First-principles data

1. Mn on the Si site at the (111) twin boundary in MnP-type NiSi, substituting on the most open Si site, one solute atom per 1.14 nm²: r2SCAN meta-GGA (remark: not checked against measurements) solute segregation energy, referenced to a substitutional site in bulk NiSi (negative values favour segregation) 0.11 eV
2. cubic ScAl (space group No. 221), isolated [100] nanowire with a diameter of 0.6 nm, made, 5 atoms per repeat, as Al3Sc2: RPBE on rescaled r2SCAN geometries (remark: functionals differ widely on its moments) maximum atomic magnetic moment 0.08 Bohr magnetons, lowest signed atom-resolved magnetic moment (positive along the largest moment) 0.00 Bohr magnetons, sum of local magnetic moments per 5-atom cell 0.14 Bohr magnetons
3. bare monoclinic WO3(001), ordered monolayer of the phosphonic acid C7H9O3P (R-PO(OH)2 → RPO3H* + H*, R = benzyl, H* on a surface anion), 1.84 molecules per nm², 1 per cell: rev-vdW-DF2 (remark: protons moved, so the layer isn't quite the equation's product) mean molecule–substrate bond count 1 per molecule, d(O_mol–W_surf) 2.16 Å
4. amorphous SiO₂ with 4.1 × 10¹⁴ OH groups/cm², reaction O-H* + O-B(OiPr)2* → (O)2B(OiPr)* + iPrOH (later ligand exchange; following O-H* + B(OiPr)3 → O-B(OiPr)2* + iPrOH; the grafted B is bonded to one O of the surface), 1.45 nm² cell: rev-vdW-DF2//r2SCAN+rVV10 (remark: not checked against measurements; one patch of a glass that a learned potential made) energy of reaction including desorption of the gaseous product 1.03 eV, ΔE (reaction, separated products, best site found) 1.01 eV, reaction energy to the bound products, pre-desorption 0.61 eV, ΔE_des (gaseous product) 0.43 eV
5. gaseous Sc(OH)(OEt)2, name: diethoxo(hydroxo)scandium: ωB97M-V without VV10//ωB97X-D3(BJ) (remark: not checked against measurements) mean static electronic polarizability ⟨α⟩ 14.7 Å³
6. reaction Rh(acac)(cod)* → Rh(CH3C(O)CHC(CH2)O)(cod)* + H* on Rh(211) precovered with 4.5 Si per nm², 1.78 nm² cell, acac: acetylacetonate, cod: 1,5-cyclooctadiene: rev-vdW-DF2 (remark: this method missed its lab check on clean surfaces' barriers) E_a from the adsorbed reactant 0.64 eV, transition-state energy referenced to the vapor-phase reactant -2.55 eV
7. diamond-structure Ge (Fd-3m) in which Se replaces 0.781% of the atoms (N_Se = 3.4×10²⁰ cm⁻³), periodic array of neutral dopants, at the undoped r2SCAN lattice, no spin-orbit coupling, conduction band edge taken at L: r2SCAN meta-GGA (remark: not checked against measurements; its carriers are neither clearly free nor bound) Γ-valley offset from the conduction band edge in the undoped material -0.062 eV, doping-induced shift of the Γ valley relative to the conduction band edge -0.011 eV, energy of the Δ valley (0.81 of the way from Γ to X) above the conduction band minimum in the undoped host 0.346 eV
8. the aqueous conversion of [Hf(C4H6NO4)(OH)3(H2O)2] (distorted octahedral, singlet, ligand bound by 1 carboxyl O, protonated at amine N) to [Hf(C4H6NO4)(OH)3(H2O)] (octahedral, singlet, ligand bound by 2 carboxyl O, protonated at amine N), balanced by liquid water; ligand, in any protonation state: L-aspartate: ωB97M-V/SMD//B3LYP-D4 with no outer waters (remark: not checked against measurements) standard Gibbs free energy change at 25 °C 6.9 kJ mol⁻¹